Simulation summary

crystal & space group & theory & result \\
\hline
Co$_2$(SeO$_3$)F$_2$ & Pnma & r²SCAN+U & largest atomic moment 2.63 μB; magnetisation 0.00 T; lead of parallel spins over the best other order -10 meV per magnetic atom \\
Y$_2$AuSe & Cmcm & DFT-r2SCAN & net magnetic moment 0.00 μB per atom \\
loellingite FeAs$_2$ & - & DD-r²SCANH with spin-orbit coupling & excess of the least direct gap over the band gap by DD-r2SCANH 0.24 eV \\
brownmillerite Sr$_2$In$_2$O$_5$ & - & DFT-r2SCAN & static dielectric constant 12.9 \\